Simulation summary

ωB97X-D3(BJ) gives gaseous GeCp(OH)⁻ (doublet, rearranged, anion of: (cyclopentadienyl)(hydroxo)germanium) a zero-point energy of 2.593 eV.

PBEsol predicts that w-GaN with mutually compensating cation and nitrogen vacancies (2.08% and 2.08% of the respective sublattices) (Ga47N47 cell at zero stress, most favorable ferroelectric switching path found without constraints in 48 formula units) (remark: not checked against measurements) has a switching barrier of 97.1 meV per formula unit.

r2SCAN gives a Ga atom (bonded to 6 O; 3.51 Å from the defect) at an O vacancy holding one H (charge -1; as H on metal; the missing O was bonded to 1 In, 1 Ga and 1 Zn; nearest metals Ga at 1.8 Å, Zn at 2.1 Å, In at 2.6 Å, Zn at 2.7 Å and Zn at 3.3 Å) in amorphous InGaZnO4 (remark: not checked against measurements; a learned potential made the glass; it may ionize in a larger cell; metals trap two of the electrons, and in HSE06 such forms are almost never as stable as charge +1; includes a lasting rearrangement of the glass; without the cell's charged background, about 0.2 eV higher per unit of positive charge; with the core hole its sign may differ) an initial-state Ga 1s binding-energy shift (relative to its element's mean in the defect-free film) of -0.16 eV and an initial-state Ga 1s binding-energy shift (relative to the same atom without the defect) of -0.08 eV.

scalar-relativistic LDA gives an isolated pair of neutral V and Sb atoms (lowest electronic state found, classical scattering by the repulsive part of the potential, by centre-of-mass energy) (remark: not checked against measurements) a momentum-transfer cross section (at 100 eV) of 4.55 Å², a momentum-transfer cross section (at 300 eV) of 2.79 Å², a momentum-transfer cross section (at 1000 eV) of 1.44 Å² and a momentum-transfer cross section (at 3000 eV) of 0.752 Å².

PBEsol gives the band of the rock of CH3 bonded to C (mixed with the C-C stretch of CH3 bonded to C; rock of CH3 bonded to N; the 4th highest in wavenumber of 4 such; 2 modes per cell) at the reacting site after the step Hf(NEtMe)4 → Hf(NEtMe)3* + NEtMe* on p(2×2) asymmetric-dimer phase of bare Si(100) (lateral cell size 1.2 nm²) (remark: the product may have lower forms) a harmonic wavenumber (intensity-weighted mean) of 883 cm-1.

r2SCAN-D4//ωB97X-D3(BJ) gives the electron-induced dipolar dissociation of gaseous ZrH3Cl into Cl⁻ and ZrH3⁺ (remark: not checked against measurements) a thermochemical threshold energy at 0 K of 9.24 eV.

HSE06//r2SCAN+rVV10 gives the initially clean wurtzite ZnO(10-10) surface after adsorption of 4.5 HCl molecules per nm² (lateral cell area of 1.34 nm²) a shift of the vacuum level from the unmodified surface (against the potential deep in the slab) of 1.30 eV.

r2SCAN predicts that an O atom (bonded to 4 In; to 3 In without the defect; 2.70 Å from the defect) at an O vacancy holding one H (charge +1; as H on metal; the missing O was bonded to 3 In; nearest metals In at 2.0 Å, In at 2.1 Å, In at 2.2 Å, In at 3.7 Å and In at 3.7 Å) in amorphous InGaO_x (In/Ga = 3/1) (remark: such values missed their lab check; a learned potential made the glass) has a quadrupole coupling C_Q of ¹⁷O of 1.72 MHz and a field-gradient asymmetry η of 0.72.

HSE06 on r2SCAN geometries gives the (111) ISF in carbon (Fd-3m) (normal strain of +3% across the plane (positive = tensile), σ⊥ held at the resulting value and its work included, one per 49 Å in a periodic cell) (remark: not checked against measurements) a calculated band gap without the fault of 5.176 eV.

r2SCAN ΔSCF on r2SCAN+rVV10 geometries gives a surface Ti atom (bonded to H and 8 Si, and to S of the adsorbate; level with the adsorbate-free surface's top heavy atom) beside reacted H2S (split into SH (on Si and Ti) and H (on Si and Ti)) on TiSi2(001) (Strukturbericht C54, clean surface) (coverage = 0.64/nm2) (remark: its lab check passed, but had no case like this; the thin slab distorts; the surface is metastable, as it has a lower form; its calibration, in a metal, may not carry over; other products may be lower) a core-level Ti 2p3/2 binding energy (from the Fermi level, calibrated to one measured line) of 453.98 eV.

r2SCAN predicts that an O atom (bonded to 2 In and 1 Ga; 3.17 Å from the defect) at an O vacancy (charge 0; the missing O was bonded to 1 In, 2 Ga and 1 Zn; nearest metals Ga at 1.6 Å, In at 1.7 Å, Ga at 2.5 Å, Zn at 2.6 Å and In at 3.8 Å) in non-crystalline In–Ga–Zn oxide with [In]:[Ga]:[Zn] = 1:2:1 (remark: not checked against measurements; a learned potential made the glass; with the core hole its sign may differ) has an initial-state O 1s binding-energy shift (relative to its element's mean in the defect-free film) of -0.39 eV and an initial-state O 1s binding-energy shift (relative to the same atom without the defect) of -0.06 eV.

harmonic transition-state theory on RPBE//rev-vdW-DF2 predicts that MoO(OH)I2(a) → MoO2I2(a) + H(a) on the Mo(111) facet (remark: a bond is so stretched that an adsorbate may be little more than its pieces; the barrier may be far too high, as the path may not begin at the reactant's lowest pose) has a log10 of the backward rate constant in s⁻¹ (300 °C, per site at unit coverages) of -7.8.

transition-state theory on ωB97M-V//r2SCAN+rVV10 gives the reaction O-H* + SiMe2(nBu)(NMe2) → O-SiMe2(nBu)* + HNMe2 (SiMe2(nBu)(NMe2) = butyl(dimethylamino)dimethylsilane) on a-Al2O3 (7.2 OH/nm²) (surface cell area 2.22 nm², p = 10 Pa) (remark: not checked against measurements; one patch of a glass that a learned potential made; the slab has a lower form) a Arrhenius activation energy of desorption of the gaseous product (250 °C) of 0.31 eV and a log10 of the rate constant of desorption of the gaseous product in s⁻¹ (250 °C) of 12.5.

r2SCAN gives an O vacancy near the interface of amorphous HfO2 on amorphous InGa3Zn2O8 (1.4 Å into the amorphous InGa3Zn2O8 from interface 1, at a site bonded to 2 Ga + 1 Hf, Fermi level at the VBM of amorphous InGa3Zn2O8, against O2 molecules) (remark: one site in one model; includes a wider rearrangement of the stack; not converged with the cell's size; not checked against measurements) a formation energy (charge 0) of 3.03 eV.

transition-state theory on optB88-vdW//r2SCAN+rVV10 gives bis(ethylcyclopentadienyl)ruthenium adsorbed on a full inhibitor layer of acetylacetone (enol) (bound by Hacac → C5H7O2* + ½ H2; 2.7 per nm²), less one molecule per cell, on Co(0001) (clean surface) (surface cell area 1.47 nm², p = 10 Pa) (remark: not checked against measurements; with estimated vibrations) a log10 of the equilibrium fractional coverage by the intact molecule, ignoring reactions (250 °C) of -4.1.

rev-vdW-DF2 gives atomic O adsorbed on Al/Ni-terminated NiAl(110) (remark: this method missed its lab check) a formation energy (against H2O(g) and H2(g)) of -0.79 eV.

ωB97M-V//ωB97X-D3(BJ) predicts that the gas-phase dissociative ionization e⁻ + VOCl3 → VOCl2⁺ + Cl + 2 e⁻ (remark: not checked against measurements) has a thermochemical threshold energy at 0 K of 13.14 eV.

transition-state theory on rev-vdW-DF2//r2SCAN+rVV10 gives the reaction [CHO2]* + MoO2Cl2 → Cl* + [CHO2]MoO2Cl* at a full inhibitor layer of HCOOH (bound by HCOOH → CHO2* + ½ H2; 5.6 per nm²) on clean TiN(100) (surface cell area 1.78 nm², p = 10 Pa) (remark: not checked against measurements; from a constrained structure, not a true saddle; the constraint may raise the top; with estimated vibrations) a Arrhenius activation energy of the reaction from the adsorbed state (400 °C) of 0.92 eV, a log10 of the rate constant of the reaction from the adsorbed state in s⁻¹ (400 °C) of 3.6 and a log10 of the forward rate per site in s⁻¹, ignoring the reverse reaction (400 °C) of -6.2.

r2SCAN+rVV10+SOC predicts that free-standing monolayer MoS2 (2H) under 2% biaxial compression (remark: such values missed their lab check) has a valence band maximum relative to the vacuum level of -6.03 eV.

LAK predicts that AgTe3 (Im-3m) (after r2SCAN structural relaxation) (remark: without dispersion, so weakly bound layers or chains may lie too far apart; the lattice has imaginary phonons at 295 K in one or more functionals) has a product ρλ of resistivity and mean free path (constant mean free path) of 12.3 ×10⁻¹⁶ Ω m².

LDA predicts that t-ZrO2 (space group P42/nmc) co-doped with 12.5% Al and 6.25% Ti on cation sites plus 3.12% compensating V_O per O site (relaxed lattice parameters and positions (zero stress), one Zr26Al4Ti2O62 SQS, no configurational averaging) (remark: not checked against measurements) has a mean optical permittivity of 5.28.

RPBE//rev-vdW-DF2 predicts that SiI(ads) on IrSi(011) (b < a < c setting) with outermost Si layer (remark: the same calculation in rev-vdW-DF2 missed its lab check; an adsorbate has partly split; some starts fell apart, so it may be short-lived) has a formation energy (against SiH4(g), HI(g) and H2(g)) of -1.29 eV.

r2SCAN+rVV10 predicts that a free-standing (101) slab of tetragonal (P42/nmc) Hf0.5Zr0.5O2 with 5 cation layers (indices in the a, b, c = 3.6, 3.6, 5.2 Å setting, Hf/Zr alternating plane by plane, after adsorption of 1 H2O per side per 45 Å² cell) (remark: not checked against measurements; sensitive to the arrangement of H) has a mean bond length of OH bound to 2 cations (at the face with the lower vacuum level) of 2.23 Å and a mean Bader charge of OH bound to 2 cations (at the face with the lower vacuum level) of -0.71 e.

HSE06 gives polar orthorhombic (Pca21) ZrO2 with N on 3.12% of the anion sites and F on 3.12% of the anion sites (stress-free, Zr32O60N2F2 cell, single domain, axis 1 the long one and 3 along the polarization as counted from fluorite) (remark: not checked against measurements) an elastic constant C11 of 356 GPa, an elastic constant C22 of 401 GPa, an elastic constant C33 of 402 GPa, an elastic constant C23 of 133 GPa, an elastic constant C13 of 102 GPa and an elastic constant C12 of 136 GPa.

r2SCAN with HSE06 band edges predicts that a S_O center in tungsten(VI) oxide (P21/c) (4e Wyckoff site, 2 W neighbours, mean distance 1.97 Å) (remark: a lower state may be missing; the host's gap is unsure) has a transition level above valence band (+4/0) of 2.23 eV and a transition level below conduction band (+4/0) of 0.88 eV.

RPBE ΔSCF on r2SCAN+rVV10 geometries gives a C atom (bonded to 2 H, O and C) of intact adsorbed BuOH on bare Ru(0001) (coverage 0.99 per nm²) (remark: its lab check passed, but had no case like this) a core-level C 1s binding energy (from the Fermi level, calibrated to one measured line) of 286.32 eV.

r2SCAN+rVV10//rev-vdW-DF2 predicts that Al(CH3CH(CH2)CH3)(CH3) on the Al-terminated Al3Ti(110) surface (remark: the same calculation in rev-vdW-DF2 missed its lab check; some starts fell apart, so it may be short-lived) has a formation energy (against Al(s), CH4(g) and H2(g)) of 2.58 eV.

ωB97M-V//ωB97X-D3(BJ) predicts that the gas-phase dissociative ionization e⁻ + Ga(MeCp)Me2 → GaMe2⁺ + MeCp + 2 e⁻ (remark: not checked against measurements) has a thermochemical threshold energy at 0 K of 8.74 eV.

RPBE//r2SCAN+rVV10 predicts that the reaction GaCl3(g) + H* → GaCl2* + HCl(g) (exchange with a surface group; the molecule's Cl atom bonds to the surface group's H atom, and the rest of the molecule stays on the surface) at a surface Al atom on H-terminated AlN(0001) (θ(H) = 3/4, in-plane cell area 1.00 nm²) (remark: not checked against measurements) has an activation barrier (from the adsorbed state) of 1.57 eV and a transition-state energy (relative to the separated reactants) of 0.53 eV.

ωB97M-V/SMD//B3LYP-D4 predicts that the aqueous cleavage of the Si-O bond of SiH2(SiH3)-OH (a cluster model of silicon) by HF with H3O⁺ (with 3 extra water molecules treated explicitly, 1 mol L⁻¹ preassembled etchant, via an associative pathway) (remark: this method missed its lab check; no saddle was found, so a constrained structure stands in for it) has a Gibbs energy of the second transition state relative to the separated reactants (Si-O breaks, 25 °C) of 12.0 kJ/mol.

r2SCAN predicts that nickel (Fm-3m) (shear plane (110), shear direction [1-10], remaining stresses zero) has a true shear stress (at 1.4% shear strain) of 1.02 GPa, a true shear stress (at 3.5% shear strain) of 2.46 GPa, a true shear stress (at 7% shear strain) of 4.71 GPa, a true shear stress (at 10.5% shear strain) of 6.62 GPa, a true shear stress (at 14% shear strain) of 8.06 GPa and a true shear stress (at 17.5% shear strain) of 8.90 GPa.

TASK gives O-deficient site (V_O) with 2 H added, close to the a-SiO2/a-InGaZnO4 interface (z = 1.6 Å into amorphous SiO2, with z = 0 at interface 1) (remark: one site in one model; the passivant doesn't stay bonded at the defect; includes a wider rearrangement of the stack; its depth differs with its charge; the same calculation in HSE06 missed its lab check) a transition level above valence band of amorphous InGaZnO4 (+4/+2) of 1.22 eV.